Formula, Symmetry, System, Theory, Remark, Result, experiment
wurtzite cadmium monoxide, -, +1% uniaxial strain along [1-100], SOGGA, -, lowest optical phonon at the zone centre (negative if imaginary) 55.01 cm⁻¹, -
NiCu2, P-3m1, -, DFT-LDA, -, density of states within about 0.2 eV of the Fermi level 0.559 states/eV per atom; mean Fermi velocity 4.981 10⁵ m/s, -
InGa₃PSb₃, P3m1, on the lattice of InGa3PAs3, r²SCAN, -, mean distance to the nearest neighbour 2.448 Å; mean distance from the Sb site to its 4 nearest neighbours 2.521 Å, -
Cu₄SnPbTe₆, Cm, -, GGA-PBEsol, -, calculated band gap 0.00 eV, -
Cu₂Co₂PtNi, P4/mmm, -0.5% biaxial strain in the (001) plane, EAM (force field), -, lowest optical phonon at the zone centre (negative if imaginary) 76.13 cm⁻¹, -
Ni5PdB6, Cm, -, GGA-PBEsol, without LO-TO splitting, highest zone-center phonon 782 cm⁻¹, -
Nb₂Ru, I4/mcm, on the lattice of Nb2Fe, r²SCAN+rVV10, -, calculated band gap 0.00 eV, -
Cu₂Ga₂Se₃S, C2, -, r²SCAN+rVV10, -, calculated smallest direct gap 0.769 eV, "CuGaS0.5Se1.5 (alloy, I-42d): optical gap = 1.67 eV (absorption)"
MgZnSn, P6₃/mmc, -, r²SCAN+SOC, doubtful, density of states within about 0.2 eV of the Fermi level 0.296 states/eV per atom, -
YGa₄AlAs₆, P3m1, -, DFT-LDA, -, formation energy -0.41 eV per atom, -
Mg5S3Se2, I-4m2, -, r²SCAN, doubtful, hole mass (harmonic mean over directions) 1.202 m_e, -
Sb₄Se₃, R-3m, -2% uniaxial strain along [1-100], r²SCAN+D3(BJ), -, volume 28.3 Å³ per atom, -